DFT results

At the r2SCAN+rVV10 level, Mg3Te2Se in Cc shows an elastic shear modulus of 14 GPa and a Young's modulus E of 39 GPa.

At the r2SCAN level, Sr4GeBr4 in C2/m shows an elastic shear modulus of 10 GPa and a Young's modulus E of 25 GPa.

According to r2SCAN, orthorhombic Ca₂CuNiN₂ in Pmmm has an elastic shear modulus of 56 GPa and a Young's modulus E of 144 GPa.

At the r2SCAN level, L10 FeNi shows an elastic shear modulus of 83 GPa and a Young's modulus E of 219 GPa.

At the r2SCAN+rVV10 level, orthorhombic K₂SiAs₂ in Ibam shows an elastic shear modulus of 12 GPa and a Young's modulus E of 31 GPa.

According to r2SCAN+rVV10, rhombohedral BiSb in R3m has an elastic shear modulus of 22 GPa and a Young's modulus E of 56 GPa.

At the r2SCAN level, TiNb5C6 in C2/m shows an elastic shear modulus of 214 GPa and a Young's modulus E of 519 GPa.

At the r2SCAN level, rhombohedral Ti₃O₂ in R3̄c shows an elastic shear modulus of 120 GPa and a Young's modulus E of 304 GPa.

According to r2SCAN, orthorhombic ZnBeO₂ in Pmc2₁ has an elastic shear modulus of 80 GPa and a Young's modulus E of 209 GPa.

At the r2SCAN level, monoclinic Ca₂RuIrO₆ in C2/m shows an elastic shear modulus of 87 GPa and a Young's modulus E of 224 GPa.

At the r2SCAN level, BaAl(BO3)F2 in P-62c shows an elastic shear modulus of 43 GPa and a Young's modulus E of 109 GPa.

According to r2SCAN, hexagonal SrYSi₄N₇ in P6₃mc has an elastic shear modulus of 112 GPa and a Young's modulus E of 280 GPa.

According to r2SCAN, trigonal TaMn₃ in P3m1 has an elastic shear modulus of 103 GPa and a Young's modulus E of 234 GPa.

At the r2SCAN level, tetragonal RuTaO₄ in I4₁md shows an elastic shear modulus of 100 GPa and a Young's modulus E of 264 GPa.

At the r2SCAN level, Zr4IrGa in I422 shows an elastic shear modulus of 42 GPa and a Young's modulus E of 113 GPa.

At the r2SCAN+rVV10 level, LiHC2O2 in P21/c shows an elastic shear modulus of 11 GPa and a Young's modulus E of 29 GPa.